Simulation summary

Compound	Space group	Case	Functional	Remark	Result
Al<sub>4</sub>Ca	I4/mmm	Al antisite on the Ca site (AlCa)	RPBE + dilute-defect thermodynamics with r2SCAN vibrations	not checked against measurements	log₁₀ of the thermal-equilibrium defect concentration per lattice site at 400 °C at exact stoichiometry -5.6; log10 c<sub>eq</sub> (per lattice site) at 400 °C, Al-rich by 0.2 at.% -2.7; log10 c<sub>eq</sub> (per lattice site) at 400 °C, Ca-rich by 0.2 at.% -18.7
gas-phase formation of TaBr<sub>4</sub>Cl and HBr from TaBr<sub>5</sub> and HCl by protonolysis	-	-	r2SCAN-D4//ωB97X-D3(BJ)	the same calculation in ωB97M-V missed its lab check on activation energies	singlet TS enthalpy relative to isolated reactants (T = 298 K) 2.7 kJ mol⁻¹
surface reaction CH<sub>2</sub>NC* + O* ⟶ CHNC* + OH* on the Ni(111) slab	-	-	rev-vdW-DF2	not checked against measurements	reaction energy E<sub>rxn</sub>, non-interacting separate adsorbates 0.37 eV
amorphous In-Ga-Zn oxide (In:Ga:Zn = 4:1:1)	-	Ga atom (bonded to 5 O; 2.65 Å from the defect) at interstitial H (charge +1; as a hydroxyl; nearest metals Zn at 2.3 Å, In at 2.6 Å, Ga at 2.7 Å, In at 2.7 Å and In at 2.9 Å)	r2SCAN	such values missed their lab check; a learned potential made the glass; includes a lasting rearrangement of the glass	⁷¹Ga quadrupolar coupling constant C_Q -9.8 MHz; η (EFG) 0.47
m-zirconium(IV) oxide	-	O monovacancy (VO), charge -1, spin 1/2, on the O site with 4 Zr at a mean 2.21 Å, about C1 symmetry, nucleus: Zr with 6 O at 2.10 to 2.29 Å, with the most spin	PBEsol on HSE06 geometries	hardly checked against measurements for such a metal; the orbital term is left out, and may be large; the isotropic part lacks core polarization	b(⁹¹Zr) (axial hf coupling, A∥ = a + 2b) -7.67 MHz
amorphous InGaZnO4 of low density (5.53 g/cm³)	-	O atom (bonded to 1 Ga and 2 Zn; to 1 Ga and 3 Zn without the defect; 2.57 Å from the defect) at an O vacancy (charge +2; the missing O was bonded to 2 In and 1 Ga; nearest metals In at 2.5 Å, Ga at 3.0 Å, In at 3.0 Å, Zn at 3.1 Å and In at 3.3 Å)	HSE06 on r2SCAN geometries	such values missed their lab check; a learned potential made the glass	oxygen-17 quadrupolar coupling C_Q 5.30 MHz
In<sub>3</sub>AlAs<sub>4</sub>	P-43m	substitutional La on the In site (LaIn), ordered compound, μ<sub>i</sub> set to the pure elements	rev-vdW-DF2 with HSE06 band edges	not checked against measurements	formation energy with the Fermi level at midgap -0.52 eV; preferred defect charge q with the electron chemical potential at mid-gap 0.00 e
amorphous SiO2 with 4.1 OH per nm²	-	trimethylindium adsorbed on a full inhibitor layer of (dimethylamino)trimethylsilane (bound by SiMe3(NMe2) + H* → SiC3H9* + C2H7N; 2.8 per nm²), 1.45 nm² cell, gas at 10 Pa	transition-state theory on rev-vdW-DF2//r2SCAN+rVV10	not checked against measurements; one patch of a glass that a learned potential made; the slab has a lower form; with estimated vibrations	log10 of the equilibrium site occupancy (fraction of sites) by the intact molecule at 250 °C, neglecting reactions -9.0